Simulation summary

At the r2SCAN meta-GGA level, Cl1 O4 Pb1 Tc1 (Pmn21) shows a mean Bader basin volume (Pb) of 22.1 Å³, a mean Bader basin volume (Tc) of 10.4 Å³, a mean Bader basin volume (O) of 15.0 Å³ and a mean Bader basin volume (Cl) of 28.6 Å³.
According to r2SCAN meta-GGA, Au1 Ba2 Ir1 (P21/m) has a mean Bader basin volume (Ba) of 30.3 Å³, a mean Bader basin volume (Ir) of 33.9 Å³ and a mean Bader basin volume (Au) of 35.7 Å³.